Relaxed structures from a DFT study of these cases:
- C on O's site with added H near the interface of amorphous Al2O3 on amorphous InGaZnO4
- C on O's site near the interface of amorphous Al2O3 on amorphous InGaZnO4

They can include metastable forms and reference structures, such as a clean host or a free molecule. Learned potentials proposed many of the starting structures, and made any amorphous part.

A periodic cell (Al52CGa20HIn20O157Zn20, charge +3), relaxed in r2SCAN:
271
Lattice="11 0 0 0 11 0 0 0 25.6374" pbc="T T T"
Ga 8.325 3.655 0.214
O 7.55 9.46 0.25
O 0.297 9.898 0.26
In 2.526 3.841 0.447
Zn 6.895 0.215 0.723
Zn 3.551 0.491 0.674
O 5.711 7.145 0.69
O 9.077 5.257 0.882
Ga 5.785 5.259 1.027
In 9.4 9.068 1.03
In 0.02 6.104 1.092
In 3.598 7.495 1.085
O 1.419 7.697 1.142
O 5.859 3.199 1.194
O 3.897 5.246 1.422
Zn 10.867 2.867 1.591
O 0.382 0.963 1.725
O 3.085 2.162 1.655
O 8.957 2.667 1.683
O 3.384 9.778 1.655
Zn 1.485 9.62 1.842
O 0.913 4.388 2.139
O 5.888 0.328 2.458
O 9.519 7.509 2.518
Ga 5.872 2.162 2.645
O 8.801 10.512 2.554
Zn 8.475 5.696 2.659
O 6.488 5.48 2.865
Ga 10.364 0.294 3.08
O 4.234 7.522 3.118
Zn 4.223 4.719 3.266
Ga 2.792 1.974 3.428
O 0.396 9.697 3.51
In 4.366 9.795 3.519
Zn 8.831 2.887 3.6
O 0.926 6.654 3.633
O 4.55 2.803 3.895
Ga 10.666 7.954 3.902
O 9.639 4.675 3.979
Ga 0.839 4.803 3.983
O 7.098 2.162 4.051
O 2.999 0.347 4.207
Zn 2.709 7.095 4.25
In 6.046 7.096 4.238
In 7.465 10.827 4.232
O 6.193 9.155 4.26
O 10.003 1.452 4.438
O 1.555 2.949 4.387
O 2.925 5.177 4.583
Zn 1.634 10.167 4.988
O 2.975 8.799 5.105
Ga 5.551 2.165 5.446
O 7.674 6.761 5.637
Zn 0.142 2.447 5.673
O 10.568 7.904 5.707
O 6.234 0.535 5.845
O 8.78 10.147 5.808
O 0.501 4.83 5.961
In 9.085 5.097 5.976
O 6.436 3.789 6.12
O 4.92 6.709 6.079
In 2.605 3.93 6.22
O 4.048 2.307 6.572
C 7.45 3.848 6.837
In 8.802 8.278 6.784
O 0.946 10.651 6.754
Zn 0.415 6.546 6.872
In 3.858 8.252 6.932
In 9.873 0.323 7.12
Zn 2.745 0.808 7.133
O 9.777 2.436 7.137
O 1.48 2.439 7.194
Zn 6.423 6.634 7.256
H 4.498 5.053 7.392
O 4.104 10.287 7.429
O 1.834 7.637 7.631
O 9.535 6.317 7.699
In 6.322 10.723 7.738
O 6.959 8.595 7.846
O 3.817 4.578 7.901
Ga 0.939 9.249 7.969
O 8.29 0.278 8.498
Ga 4.326 2.655 8.487
O 10.193 8.985 8.505
O 5.943 1.774 8.605
In 7.968 2.494 8.551
In 0.176 3.045 8.779
O 3.284 1.134 9.106
O 6.301 5.906 9.078
O 4.321 8.188 9.077
Zn 8.513 5.58 9.242
O 10.864 0.965 9.282
O 1.983 9.686 9.447
Ga 3.877 10.079 9.363
O 9.325 3.86 9.604
Zn 2.304 7.484 9.61
In 6.395 8.207 9.867
O 5.695 10.346 9.873
Zn 1.595 0.539 10.01
O 1.605 3.935 9.958
Ga 10.048 7.991 10.136
O 4.493 3.455 10.23
Ga 4.872 5.29 10.22
O 8.347 7.209 10.328
O 0.518 6.946 10.388
In 9.332 0.207 10.511
Zn 5.97 1.287 10.547
O 7.89 1.745 10.652
O 3.334 6.324 10.693
Ga 2.844 3.062 11.112
O 9.827 9.392 11.342
O 2.107 1.457 11.577
In 1.156 5.329 11.635
O 3.455 9.343 11.741
In 9.117 3.015 11.758
O 5.56 5.933 11.866
Ga 4.285 7.469 11.937
O 5.949 8.48 12.032
Zn 7.597 6.418 12.107
O 5.157 1.23 12.253
O 10.956 3.659 12.278
O 10.083 1.023 12.411
O 2.826 4.241 12.496
O 8.169 4.679 12.467
Zn 4.995 10.33 12.483
Ga 0.886 1.262 12.919
Ga 9.857 8.994 13.173
Ga 2.306 9.094 13.234
O 8.349 7.844 13.293
Zn 4.348 4.886 13.404
O 3.288 7.333 13.437
O 0.572 8.272 13.409
O 0.509 5.633 13.638
Ga 5.952 2.04 13.666
O 7.826 2.205 13.706
O 1.537 10.754 13.765
O 5.893 3.855 13.934
Ga 6.742 8.499 13.878
Al 0.036 4 14.106
Al 7.737 4.112 14.085
O 6.263 10.25 14.086
O 0.78 2.378 14.33
O 9.552 10.032 14.646
Al 0.62 7.001 14.669
In 9.302 1.134 14.843
O 9.397 3.791 14.868
O 7.457 5.638 15.032
O 3.136 9.259 15.001
O 5.719 7.644 15.23
O 4.141 5.709 15.289
Al 3.655 7.532 15.288
O 5.337 1.498 15.356
Al 1.953 10.469 15.522
O 3.059 3.403 15.748
O 1.995 6.788 15.693
O 10.209 7.292 15.663
Al 6.177 10.978 15.706
Al 5.823 5.746 15.838
O 0.675 4.262 15.975
Al 2.457 5.058 16.038
Al 1.392 2.509 16.054
Al 8.634 6.542 16.069
O 7.821 0.356 16.238
Al 9.848 9.037 16.184
O 2.255 0.997 16.252
O 8.156 8.307 16.31
O 0.542 9.68 16.308
Al 4.586 2.795 16.386
O 10.515 1.887 16.515
Al 9.786 3.584 16.694
O 5.743 4.138 16.742
O 5.53 9.776 16.801
Al 6.514 8.255 16.954
O 8.923 5.168 17.187
O 8.06 2.835 17.259
O 3.954 7.684 17.266
O 6.662 6.424 17.366
Al 7.264 4.355 17.627
O 2.773 10.2 17.7
Al 7.888 1.181 17.804
O 2.516 5.218 17.808
O 4.296 1.965 17.898
Al 4.204 9.318 17.865
O 1.546 2.59 18.015
Al 1.046 9.613 18.016
Al 2.65 1.063 18.11
Al 2.733 6.881 18.314
O 10.156 9.116 18.393
O 10.334 3.534 18.492
O 1.378 7.977 18.535
Al 10.888 1.795 18.622
Al 1.178 4.307 18.643
O 6.472 0.551 18.651
O 6.751 8.521 18.724
O 0.87 0.206 18.8
O 9.319 0.828 18.761
O 0.142 5.758 18.879
Al 9.471 5.071 19.203
Al 7.216 6.807 19.162
Al 10.715 7.454 19.234
O 7.465 4.777 19.331
O 8.961 6.864 19.3
Al 5.105 1.542 19.454
O 4.566 9.358 19.647
Al 9.488 10.29 19.605
Al 6.389 9.99 19.803
O 3.351 0.913 19.869
O 3.466 6.743 19.922
O 1.919 4.229 20.323
O 0.466 1.912 20.422
O 5.969 2.832 20.438
O 5.962 6.416 20.369
O 8.014 10.168 20.499
Al 0.985 0.192 20.69
Al 4.847 7.782 20.741
Al 6.155 4.646 20.786
O 2.1 9.766 20.846
O 5.579 0.377 20.89
O 9.763 4.727 20.93
Al 3.772 10.505 20.937
Al 2.962 5.481 21.049
O 0.115 7.495 20.971
O 10.472 10.321 21.032
Al 1.325 2.988 21.456
O 6.199 8.808 21.484
O 4.389 4.596 21.663
Al 1.681 8.166 21.75
Al 6.581 1.686 21.782
Al 0.056 5.789 21.793
O 3.618 8.198 22.018
O 1.82 6.275 22.133
Al 7.622 9.61 22.129
O 8.255 2.309 22.194
O 7.205 4.837 22.295
Al 8.879 4.132 22.356
O 0.999 0.459 22.517
O 2.705 2.445 22.505
O 0.442 3.959 22.599
Al 10.627 10.208 22.833
O 3.885 10.919 22.764
Al 4.149 3.369 22.921
O 7.053 0.111 23.039
O 9.083 9.047 22.979
O 5.609 2.377 23.134
O 9.834 5.917 23.116
Al 2.473 0.834 23.294
O 0.797 8.85 23.269
Al 4.161 7.894 23.639
Al 6.612 5.741 23.698
O 5.058 6.433 23.686
Al 5.378 10.817 23.735
Al 8.629 1.586 23.796
Al 9.304 7.437 23.766
O 9.311 3.473 24.145
O 9.992 0.478 24.169
O 7.609 7.139 24.222
Al 0.082 3.933 24.283
O 5.369 9.113 24.266
O 4.072 3.463 24.703
O 2.855 8.032 24.793
O 2.149 0.535 24.968
Al 5.713 2.607 25.026
Al 1.066 8.396 25
O 6.709 4.569 25.084
O 7.504 1.919 25.168
O 1.06 5.114 25.162
O 10.301 7.659 25.232
Al 6.556 8.188 25.202
O 5.205 0.777 25.252
O 0.556 2.572 25.335
Al 0.429 0.727 25.474

A periodic cell (Al52CGa20HIn20O157Zn20, charge +3), relaxed in r2SCAN:
271
Lattice="11 0 0 0 11 0 0 0 25.6374" pbc="T T T"
Ga 8.322 3.722 0.252
O 7.527 9.479 0.255
O 0.293 9.913 0.274
In 2.542 3.91 0.437
Zn 6.901 0.26 0.668
Zn 3.542 0.522 0.68
O 5.714 7.17 0.724
Ga 5.774 5.276 1.018
In 9.393 9.115 1.001
O 8.957 5.32 1.054
In 10.938 6.134 1.111
In 3.576 7.493 1.085
O 5.841 3.225 1.16
O 1.393 7.691 1.165
O 3.883 5.28 1.419
O 3.078 2.209 1.646
O 9.087 2.643 1.576
Zn 10.98 2.91 1.578
O 3.342 9.795 1.634
O 0.438 0.992 1.767
Zn 1.453 9.599 1.869
O 0.959 4.47 2.134
O 5.832 0.353 2.408
O 9.581 7.596 2.504
O 8.812 10.61 2.469
Ga 5.833 2.197 2.609
O 6.344 5.432 2.896
Zn 8.439 5.871 2.861
Ga 10.375 0.32 3.086
O 4.18 7.546 3.123
Zn 4.295 4.826 3.307
Ga 2.732 2.031 3.408
Zn 8.885 2.9 3.454
In 4.277 9.816 3.497
O 0.393 9.744 3.553
O 0.867 6.707 3.79
O 7.187 2.16 3.864
O 4.529 2.814 3.877
O 9.764 4.58 3.953
Ga 0.849 4.837 3.986
Ga 10.61 8.035 3.982
In 7.345 10.877 4.042
O 2.972 0.408 4.195
In 6.032 7.154 4.19
Zn 2.679 7.127 4.283
O 6.085 9.22 4.285
O 1.536 3.018 4.406
O 10.058 1.412 4.552
O 2.951 5.213 4.629
O 8.007 6.777 4.915
Zn 1.631 10.247 5.037
O 2.946 8.851 5.112
Ga 5.292 2.135 5.458
O 8.629 10.054 5.52
Zn 0.133 2.668 5.732
O 6.281 0.684 5.79
O 10.518 8.104 5.811
H 7.746 2.56 5.915
In 9.068 5.123 5.862
C 7.464 3.617 5.986
O 0.471 4.9 6.025
O 6.234 3.837 6.058
O 5.046 6.846 6.054
In 2.617 4.049 6.34
In 8.513 8.196 6.539
In 9.742 0.397 6.572
O 3.913 2.28 6.62
Zn 0.342 6.663 6.836
O 0.836 10.731 6.769
In 3.917 8.363 6.893
O 9.696 2.487 7.14
Zn 2.599 0.897 7.246
O 1.405 2.557 7.259
O 4.086 10.404 7.374
Zn 5.361 5.676 7.467
O 9.285 6.347 7.542
O 1.78 7.726 7.636
In 6.31 10.78 7.65
O 6.933 8.734 7.779
O 3.912 4.513 7.935
Ga 0.847 9.327 8.011
O 8.371 0.279 8.213
O 6.093 1.991 8.54
Ga 4.349 2.747 8.537
In 8.134 2.375 8.64
O 10.168 9.088 8.732
In 0.164 3.111 8.882
O 4.301 8.258 9.011
O 3.331 1.203 9.152
Zn 8.355 5.618 9.161
O 6.23 5.843 9.186
Ga 3.883 10.169 9.299
O 1.999 9.784 9.416
O 9.226 3.921 9.499
O 10.902 1.141 9.553
Zn 2.337 7.481 9.567
In 6.379 8.178 9.738
O 5.707 10.439 9.766
O 1.656 3.942 10.018
Zn 1.63 0.561 10.135
In 9.382 10.898 10.125
Ga 10.058 7.927 10.232
O 4.551 3.412 10.35
O 8.328 7.188 10.325
Ga 4.893 5.236 10.442
O 0.547 6.898 10.37
Zn 6.043 1.29 10.535
O 8.04 1.488 10.623
O 3.411 6.39 10.693
Ga 2.873 3.044 11.19
O 9.843 9.368 11.407
O 2.166 1.448 11.699
In 1.148 5.309 11.657
O 3.441 9.362 11.785
In 9.114 2.753 11.921
O 5.961 8.516 11.932
O 5.574 5.949 12.029
Ga 4.303 7.521 11.962
Zn 7.652 6.33 12.123
O 5.2 1.233 12.226
O 10.905 3.651 12.26
O 8.125 4.535 12.411
O 2.861 4.304 12.497
Zn 4.997 10.342 12.473
O 10.11 0.986 12.767
Ga 0.936 1.248 13.046
Ga 9.859 8.992 13.231
O 8.352 7.8 13.285
Ga 2.322 9.094 13.295
O 0.586 8.264 13.432
Zn 4.345 4.928 13.48
O 3.316 7.337 13.467
O 0.514 5.625 13.647
Ga 5.92 2.04 13.68
O 7.791 2.171 13.728
Ga 6.738 8.471 13.827
O 1.577 10.739 13.862
O 5.874 3.843 13.988
Al 0.045 3.993 14.098
Al 7.732 4.079 14.082
O 6.257 10.218 14.067
O 0.982 2.506 14.324
Al 0.637 6.988 14.685
O 9.534 9.945 14.732
In 9.315 1.056 14.847
O 9.412 3.768 14.85
O 7.479 5.613 15.027
O 3.181 9.248 15.05
O 5.749 7.629 15.221
O 4.157 5.713 15.344
Al 3.682 7.525 15.318
O 5.312 1.466 15.358
Al 2.007 10.448 15.611
O 2.011 6.785 15.708
O 10.234 7.253 15.691
Al 6.173 10.951 15.686
O 3.084 3.422 15.804
Al 5.85 5.721 15.849
O 0.668 4.276 16.039
Al 1.426 2.527 16.073
Al 2.464 5.064 16.08
Al 8.652 6.514 16.073
O 7.805 0.342 16.231
O 2.28 1.009 16.284
Al 9.878 8.986 16.252
O 0.572 9.649 16.346
Al 4.605 2.782 16.404
O 8.187 8.259 16.366
O 10.55 1.876 16.478
Al 9.815 3.571 16.681
O 5.769 4.113 16.755
O 5.546 9.76 16.802
Al 6.531 8.238 16.954
O 8.927 5.143 17.194
O 8.083 2.81 17.257
O 3.968 7.678 17.289
O 6.656 6.408 17.375
Al 7.285 4.321 17.637
O 2.787 10.193 17.7
Al 7.892 1.159 17.796
O 2.525 5.223 17.845
O 4.316 1.961 17.92
Al 4.225 9.313 17.872
O 1.555 2.587 18.041
Al 2.665 1.072 18.129
Al 1.063 9.602 18.05
Al 2.747 6.884 18.337
O 10.16 9.101 18.403
O 10.336 3.518 18.495
Al 10.898 1.787 18.628
Al 1.171 4.307 18.644
O 1.387 7.969 18.57
O 6.482 0.54 18.662
O 9.332 0.807 18.745
O 6.746 8.513 18.732
O 0.883 0.2 18.815
O 0.136 5.753 18.884
Al 9.469 5.059 19.2
Al 7.214 6.797 19.159
Al 10.711 7.443 19.245
O 7.469 4.761 19.338
O 8.958 6.854 19.306
Al 5.122 1.536 19.472
Al 9.488 10.281 19.612
O 4.567 9.357 19.657
Al 6.392 9.984 19.807
O 3.354 0.913 19.884
O 3.472 6.747 19.945
O 1.903 4.236 20.336
O 0.458 1.909 20.432
O 5.966 6.41 20.374
O 5.985 2.824 20.457
O 8.014 10.166 20.507
Al 0.984 0.193 20.7
Al 6.16 4.641 20.787
Al 4.851 7.778 20.753
O 5.582 0.372 20.898
O 9.766 4.727 20.93
O 2.097 9.767 20.856
Al 3.773 10.503 20.944
O 0.107 7.497 20.983
O 10.471 10.32 21.039
Al 2.956 5.482 21.056
Al 1.311 2.992 21.46
O 6.2 8.8 21.497
O 4.388 4.601 21.66
Al 6.595 1.678 21.808
Al 0.051 5.794 21.791
Al 1.676 8.17 21.759
O 3.615 8.204 22.028
O 1.813 6.277 22.144
Al 7.611 9.621 22.139
O 8.267 2.331 22.236
O 7.202 4.851 22.3
Al 8.883 4.169 22.368
O 0.989 0.466 22.526
O 2.694 2.452 22.509
O 0.425 3.961 22.607
Al 10.622 10.222 22.842
O 3.873 10.926 22.764
Al 4.143 3.374 22.91
O 7.022 0.111 23.039
O 9.078 9.074 22.993
O 5.606 2.392 23.134
O 9.805 5.93 23.102
Al 2.466 0.841 23.298
O 0.788 8.856 23.279
Al 4.145 7.901 23.65
Al 6.605 5.762 23.694
O 5.047 6.443 23.714
Al 5.359 10.819 23.738
Al 8.671 1.657 23.844
Al 9.291 7.456 23.755
O 10.001 0.507 24.2
O 9.319 3.514 24.194
O 7.596 7.165 24.218
Al 0.096 3.934 24.293
O 5.343 9.122 24.284
O 4.069 3.496 24.688
O 2.833 8.022 24.801
O 2.152 0.523 24.969
Al 5.708 2.626 25.008
Al 1.052 8.396 25.011
O 6.72 4.601 25.082
O 5.188 0.8 25.242
O 7.495 1.946 25.176
O 1.005 5.148 25.18
O 10.281 7.67 25.227
Al 6.54 8.201 25.21
O 0.61 2.58 25.325
Al 0.446 0.739 25.49

A periodic cell (Al52CGa20HIn20O157Zn20, charge +4, net moment 1 μB), relaxed in r2SCAN:
271
Lattice="11 0 0 0 11 0 0 0 25.6374" pbc="T T T"
Ga 8.376 3.697 0.195
O 7.548 9.452 0.203
O 0.285 9.888 0.276
In 2.537 3.898 0.467
Zn 3.519 0.494 0.694
O 5.744 7.129 0.724
Zn 6.925 0.2 0.771
Ga 5.787 5.237 1.035
O 8.98 5.298 1.048
In 9.397 9.072 0.987
In 10.945 6.111 1.101
In 3.593 7.463 1.095
O 5.816 3.182 1.166
O 1.4 7.669 1.163
O 3.893 5.261 1.43
O 3.037 2.174 1.639
O 9.024 2.643 1.601
Zn 10.923 2.896 1.562
O 3.326 9.758 1.623
O 0.381 0.981 1.732
Zn 1.438 9.57 1.879
O 0.936 4.433 2.127
O 5.784 0.299 2.422
O 8.731 10.613 2.412
O 9.555 7.578 2.491
Ga 5.79 2.147 2.601
O 6.352 5.417 2.904
Zn 8.437 5.828 2.853
Ga 10.31 0.303 3.037
O 4.193 7.528 3.131
Zn 4.328 4.801 3.32
Ga 2.728 2.014 3.414
Zn 8.794 2.873 3.494
O 0.329 9.732 3.515
In 4.24 9.793 3.502
O 0.833 6.685 3.746
O 7.104 2.099 3.908
O 4.504 2.786 3.859
O 9.711 4.535 3.983
Ga 0.854 4.823 3.978
Ga 10.572 8.014 3.977
In 7.313 10.828 4.065
O 2.919 0.378 4.181
Zn 2.648 7.112 4.237
In 6.047 7.138 4.222
O 6.03 9.205 4.342
O 1.539 3.014 4.404
O 10.039 1.405 4.5
O 2.946 5.21 4.597
O 8.037 6.803 4.92
Zn 1.552 10.239 5.013
O 2.873 8.84 5.07
Ga 5.439 2.154 5.399
O 8.665 10.013 5.465
Zn 0.119 2.679 5.694
O 6.357 3.902 5.678
O 6.329 0.658 5.836
O 10.553 8.103 5.804
In 9.121 5.132 5.889
O 0.482 4.912 6.011
O 5.019 6.858 6.081
In 2.669 4.028 6.296
In 9.699 0.441 6.489
C 7.22 4.208 6.501
O 4.02 2.309 6.571
In 8.552 8.197 6.557
O 0.801 10.761 6.747
Zn 0.374 6.671 6.847
In 3.863 8.401 6.841
O 9.584 2.581 6.997
Zn 2.657 0.927 7.175
O 1.412 2.559 7.218
O 4.073 10.419 7.355
H 6.965 3.91 7.564
Zn 5.24 5.881 7.64
O 9.37 6.381 7.58
O 1.784 7.762 7.641
In 6.315 10.77 7.674
O 6.983 8.74 7.813
O 3.931 4.52 7.913
Ga 0.844 9.367 7.995
O 8.403 0.285 8.173
Ga 4.383 2.759 8.514
O 6.102 1.957 8.567
In 8.164 2.36 8.618
In 0.193 3.162 8.839
O 10.183 9.113 8.753
O 4.301 8.25 8.963
O 3.336 1.241 9.113
Zn 8.447 5.645 9.183
O 6.232 5.906 9.275
Ga 3.873 10.17 9.275
O 1.998 9.824 9.406
O 10.888 1.203 9.515
O 9.261 3.913 9.492
Zn 2.363 7.49 9.56
In 6.388 8.185 9.752
O 5.688 10.422 9.775
O 1.673 3.971 10.002
Zn 1.631 0.628 10.063
In 9.41 10.896 10.074
Ga 10.089 7.946 10.246
O 4.574 3.428 10.345
O 0.579 6.92 10.38
O 8.366 7.193 10.357
Zn 6.056 1.293 10.525
Ga 4.921 5.237 10.518
O 8.056 1.475 10.604
O 3.438 6.403 10.704
Ga 2.891 3.058 11.162
O 9.843 9.396 11.407
In 1.16 5.316 11.646
O 2.163 1.467 11.662
O 3.456 9.357 11.778
In 9.124 2.764 11.878
O 5.975 8.519 11.943
Ga 4.309 7.53 11.979
O 5.576 5.96 12.106
Zn 7.68 6.344 12.134
O 5.198 1.236 12.208
O 10.919 3.648 12.255
O 8.123 4.536 12.401
Zn 5.014 10.347 12.447
O 2.864 4.299 12.495
O 10.107 1.011 12.766
Ga 0.934 1.28 13.004
Ga 9.857 9.035 13.222
O 8.369 7.81 13.316
Ga 2.324 9.112 13.269
O 0.585 8.297 13.416
Zn 4.327 4.935 13.5
O 3.303 7.347 13.474
O 0.503 5.637 13.632
Ga 5.913 2.042 13.659
O 7.779 2.18 13.708
Ga 6.741 8.48 13.822
O 1.58 10.764 13.819
O 5.857 3.842 14.006
Al 0.045 3.996 14.081
Al 7.721 4.07 14.066
O 6.263 10.225 14.07
O 0.954 2.487 14.339
Al 0.645 7.013 14.649
O 9.522 9.99 14.726
In 9.323 1.111 14.832
O 9.407 3.753 14.844
O 7.477 5.61 15.02
O 3.165 9.266 15.049
O 5.748 7.633 15.226
O 5.305 1.472 15.341
Al 3.667 7.54 15.309
O 4.136 5.724 15.371
Al 1.98 10.475 15.553
O 1.997 6.801 15.705
O 10.251 7.29 15.667
Al 6.187 10.971 15.679
O 3.068 3.445 15.833
Al 5.841 5.732 15.833
O 0.647 4.293 15.995
Al 8.677 6.537 16.002
Al 1.424 2.536 16.078
Al 2.409 5.077 16.085
O 7.811 0.406 16.233
Al 9.867 9.015 16.225
O 2.272 1.006 16.287
O 8.186 8.262 16.344
O 0.561 9.685 16.322
Al 4.617 2.805 16.369
O 10.563 1.921 16.549
Al 9.852 3.647 16.672
O 5.784 4.124 16.748
O 5.569 9.778 16.811
Al 6.538 8.241 16.942
O 8.97 5.216 17.174
O 8.132 2.881 17.299
O 3.956 7.702 17.281
O 6.644 6.407 17.385
Al 7.309 4.398 17.605
O 2.783 10.187 17.748
Al 7.906 1.222 17.794
O 4.33 1.962 17.878
O 2.344 5.272 17.866
Al 4.238 9.335 17.865
Al 1.055 9.6 18.013
Al 2.683 1.076 18.109
O 1.576 2.594 18.055
Al 2.73 6.914 18.305
O 10.115 9.123 18.37
O 10.42 3.651 18.504
O 1.286 7.9 18.455
Al 10.912 1.81 18.58
O 6.509 0.574 18.675
O 6.784 8.52 18.727
O 0.861 0.185 18.808
O 9.332 0.871 18.771
Al 1.196 4.265 18.796
Al 7.22 6.801 19.15
Al 10.667 7.493 19.246
O 7.47 4.787 19.333
Al 5.13 1.571 19.424
Al 9.408 4.992 19.375
O 8.982 6.817 19.354
O 0.169 5.744 19.628
Al 9.499 10.323 19.587
O 4.603 9.39 19.654
Al 6.426 9.998 19.794
O 3.39 0.957 19.865
O 3.508 6.762 19.879
O 0.49 1.919 20.405
O 5.943 2.872 20.436
O 2.058 4.128 20.372
O 5.984 6.433 20.386
O 8.043 10.171 20.517
Al 1.026 0.205 20.669
Al 4.858 7.796 20.737
Al 6.119 4.677 20.801
O 5.609 0.402 20.91
O 0.132 8.063 20.894
O 2.194 9.833 20.876
Al 3.844 10.578 20.937
O 9.614 4.376 21.023
Al 2.954 5.527 21.018
O 10.521 10.29 21.012
Al 1.417 2.895 21.489
O 6.196 8.818 21.486
Al 0.033 5.492 21.634
O 4.364 4.653 21.701
Al 6.502 1.741 21.765
Al 1.75 8.281 21.796
O 1.638 6.402 21.855
O 3.625 8.101 22.046
Al 7.636 9.557 22.126
O 8.182 2.151 22.305
O 7.142 4.761 22.318
Al 8.714 3.902 22.426
O 0.995 0.508 22.499
O 2.78 2.38 22.524
O 0.591 3.971 22.588
O 9.936 6.13 22.825
Al 10.655 10.219 22.849
O 3.911 10.876 22.779
Al 4.149 3.398 22.949
O 9.119 9.072 22.952
O 5.596 2.378 23.148
O 7.063 10.986 23.155
Al 2.488 0.788 23.313
O 0.865 8.92 23.303
Al 6.641 5.714 23.726
O 5.082 6.388 23.742
Al 9.349 7.453 23.694
Al 4.168 7.828 23.675
Al 8.386 1.169 23.805
Al 5.355 10.743 23.806
O 9.322 3.755 24.145
O 9.955 0.404 24.166
O 7.647 7.127 24.183
Al 0.106 3.933 24.257
O 5.347 9.05 24.301
O 4.071 3.484 24.716
O 2.838 7.946 24.794
O 2.13 0.495 24.971
Al 5.705 2.59 25.04
Al 1.066 8.373 25.024
O 6.733 4.549 25.102
O 7.503 1.882 25.172
O 1.033 5.12 25.169
O 10.308 7.641 25.192
Al 6.577 8.14 25.204
O 5.186 0.761 25.266
O 0.521 2.547 25.284
Al 0.415 0.719 25.489
